formula	symmetry	case	functional	remark	result
chalcopyrite InAlAs2	-	As_In defect	r2SCAN+rVV10 with HSE06 band edges	-	luminescence band width at 300 K for capture of an electron by the defect with charge +1 0.24 eV
Cu2CdSiTeSe3	Cm	In_Cd defect	r2SCAN with HSE06 band edges	-	full width at half maximum of the emission band at 300 K for hole capture at charge 0 0.30 eV
Mg3ZnO4	Cmmm	Mg vacancy, site 2a at 0 0 0	r2SCAN with HSE06 band edges	-	luminescence band width at 300 K for capture of an electron by the defect with charge -1 0.63 eV
M-fergusonite LuNbO4	-	N_O defect, 8f lattice site located at 0.25, 0.03, 0.79	r2SCAN with HSE06 band edges	-	luminescence band width at 300 K for capture of an electron by the defect with charge 0 0.66 eV
MoTe2	P-6m2	Mo_Te defect, 2g site at (0, 0, 0.24)	r2SCAN+rVV10 with HSE06 band edges	further charges may be stable	full width at half maximum of the emission band at 300 K for hole capture at charge -1 0.21 eV
Ba2BN2F	Pnma	O_F defect	r2SCAN with HSE06 band edges	further charges may be stable	luminescence band width at 300 K for capture of an electron by the defect with charge 0 0.45 eV
Cs3LiTi7O16	P1	Cs_i defect	r2SCAN with HSE06 band edges	further charges may be stable	full width at half maximum of the emission band at 300 K for hole capture at charge 0 0.66 eV
SbOF3	P-1	V_F defect, Wyckoff 2i, at 0.4 0.13 0.27 in direct coordinates	r2SCAN+rVV10 with HSE06 band edges	-	full width at half maximum of the emission band at 300 K for hole capture at charge 0 0.79 eV
wurtzite CdSe	P63mc	Ta on Cd's site	r2SCAN+rVV10 with HSE06 band edges	further charges may be stable	luminescence band width at 300 K for capture of an electron by the defect with charge +3 0.27 eV
LuBiO3	Pnma	Ni_Lu defect	r2SCAN with HSE06 band edges	-	full width at half maximum of the emission band at 300 K for hole capture at charge -3 0.63 eV
Sr2Si2Se5	P21/c	V_Se defect, at (0.09, 0.08, 0.94) on a 4e lattice site	r2SCAN+rVV10 with HSE06 band edges	further charges may be stable	luminescence band width at 300 K for capture of an electron by the defect with charge +2 0.52 eV
Ba3Hf2O7	I4/mmm	Al_Hf defect	r2SCAN with HSE06 band edges	further charges may be stable	luminescence band width at 300 K for capture of an electron by the defect with charge 0 0.61 eV
Y2(CN2)3	R-3c	Y_i defect	r2SCAN with HSE06 band edges	-	luminescence band width at 300 K for capture of an electron by the defect with charge +2 0.69 eV
MgAl2O4	Cmcm	O_i defect	r2SCAN with HSE06 band edges	further charges may be stable	full width at half maximum of the emission band at 300 K for hole capture at charge -1 1.05 eV
alumotantite (AlTaO4)	-	V_Ta defect	r2SCAN with HSE06 band edges	-	luminescence band width at 300 K for capture of an electron by the defect with charge -4 0.88 eV
beta-Li3TaO4	C2/c	Li_i defect	r2SCAN with HSE06 band edges	-	full width at half maximum of the emission band at 300 K for hole capture at charge 0 0.77 eV
WO2Cl2	Pmc21	Se_Cl defect	r2SCAN+rVV10 with HSE06 band edges	further charges may be stable	full width at half maximum of the emission band at 300 K for hole capture at charge -1 0.53 eV
Mg6GeO8	Fm-3m	Ge_i defect	r2SCAN with HSE06 band edges	further charges may be stable	full width at half maximum of the emission band at 300 K for hole capture at charge 0 0.75 eV
Sr2RhTaO6	I4/m	V_O defect, 8h position, fractional coordinates 0.22, 0.29, 0	r2SCAN with HSE06 band edges	further charges may be stable	luminescence band width at 300 K for capture of an electron by the defect with charge +1 0.53 eV
α-Li3BO3	-	Ce_Li defect, at (0.01, 0.23, 0.48) on a 4e lattice site	r2SCAN with HSE06 band edges	further charges may be stable	full width at half maximum of the emission band at 300 K for hole capture at charge +1 0.86 eV
B-Nb2O5	C2/c	F on O's site, site 8f at 0.11 0.45 0.97	r2SCAN with HSE06 band edges	further charges may be stable	full width at half maximum of the emission band at 300 K for hole capture at charge 0 0.54 eV
RbPaS3	Pm-3m	Cl_S defect	r2SCAN+rVV10 with HSE06 band edges	-	full width at half maximum of the emission band at 300 K for hole capture at charge 0 0.30 eV
orthorhombic GeS	Pnma	N_S defect	r2SCAN+rVV10 with HSE06 band edges	-	luminescence band width at 300 K for capture of an electron by the defect with charge 0 0.26 eV
Ga3O3(PO4)	R3m	N on O's site, site 3a at 0 0 0.82	r2SCAN with HSE06 band edges	-	luminescence band width at 300 K for capture of an electron by the defect with charge 0 0.76 eV
Ga7AlO12	P-1	Mg_Al defect	r2SCAN with HSE06 band edges	further charges may be stable	luminescence band width at 300 K for capture of an electron by the defect with charge 0 0.66 eV
HP2-SiS2	P21/c	B on Si's site, site 4e at 0.06 0.14 0.34	r2SCAN with HSE06 band edges	further charges may be stable	luminescence band width at 300 K for capture of an electron by the defect with charge 0 0.43 eV
Sr2InTaO6	C2/m	Pm_Sr defect	r2SCAN with HSE06 band edges	-	full width at half maximum of the emission band at 300 K for hole capture at charge 0 0.69 eV
ScSbTe3	Pnma	Sc_i defect	r2SCAN+rVV10 with HSE06 band edges	-	full width at half maximum of the emission band at 300 K for hole capture at charge +2 0.25 eV
Ga2Al2As2O9	Pbam	Ge_As defect	r2SCAN with HSE06 band edges	-	luminescence band width at 300 K for capture of an electron by the defect with charge 0 0.77 eV
Li4TaNb3O12	R3	W_Ta defect	r2SCAN with HSE06 band edges	further charges may be stable	full width at half maximum of the emission band at 300 K for hole capture at charge 0 0.51 eV
γ-Ge3N4	-	Ge_N defect	r2SCAN with HSE06 band edges	-	full width at half maximum of the emission band at 300 K for hole capture at charge -1 0.50 eV
ZnInGaO4	R3m	W_Ga defect	HSE06 hybrid DFT	-	full width at half maximum of the emission band at 300 K for hole capture at charge +2 0.70 eV